Computed values

DFT-r2SCAN gives Ag1 Hf3 Nb4 (P4/mmm) a density of 10.88 g cm⁻³, a formation energy with respect to competing phases of 35 meV/atom, an atomization energy per atom of 5.96 eV/atom and an electronic density of states at the Fermi level N(EF) of 1.06 per eV per atom.

DFT-r2SCAN predicts that LiMo6S8 (R-3) has a total magnetic moment per atom of 0.00 μB/atom.

DFT-r2SCAN predicts that rock-salt neodymium(III) nitride (temperature: 600, doping: 20) has an electron m*_cond at n = 10²⁰ cm⁻³ and 600 K of 0.19 m_0, a complexity factor Nv*K* at an electron doping level of 10²⁰ cm⁻³ and T = 600 K of 3.7, a peak thermoelectric power factor (PF) for electrons along the most favorable axis at 600 K with a constant relaxation time of 10 fs of 18.7 μW/(cm K²), a conductivity effective mass at a hole concentration of 10²⁰ cm⁻³ and 600 K of 0.44 m_0, a Fermi surface complexity factor at 600 K for a hole concentration of 10²⁰ cm⁻³ of 9.5 and a (S²σ)_max for hole doping along the highest-PF axis (CRTA, τ = 10 fs, T = 600 K) of 98.8 μW/(cm K²).

DFT-r2SCAN predicts that Ir2 Si2 Y1 (I4/mmm) has a density of 10.73 g cm⁻³, an atomization energy per atom of 6.72 eV/atom and an electronic density of states at the Fermi level N(EF) of 0.35 per eV per atom.

DFT-r2SCAN gives Al7 Ga1 (Fm-3m) a theoretical energy gap of 0.00 eV.

DFT-r2SCAN gives H4 Ni1 Th1 (F-43m) a total magnetic moment per atom of 0.00 μB/atom.

phonons alone in PBEsol, at 300 K gives BaPtSn3 (I4mm) an electronic mean free path ℓ at T = 300 K of 10.9 nm.

DFT-PBEsol gives Cd1 Cu1 Ra2 (R3m) an electron-phonon-coupling-weighted log-average phonon energy of 5.8 meV and a product λ⟨ω²⟩ of EPC constant and mean square phonon frequency of 19 meV².